interstitial H near the monoclinic ZrO2(001)/amorphous SiO2 interface, 6.3 Å deep in the amorphous SiO2 measured from interface #1, number of bonds: 1 to O for charge +1 e, 1 to Si for charge -1 e by HSE06 hybrid DFT (remark: one site in one model; a metastable level; its depth differs with its charge; this method missed its lab check) => defect level (0/-1) measured from the valence band edge of monoclinic ZrO2 3.33 eV, depth of the (0/-1) transition level below the m-ZrO2 conduction-band edge 1.88 eV, Fermi level above the amorphous SiO2 VBM at which charge states 0 and -1 have equal formation energy 3.89 eV, (0/-1) charge transition level below the CBM of amorphous SiO2 3.59 eV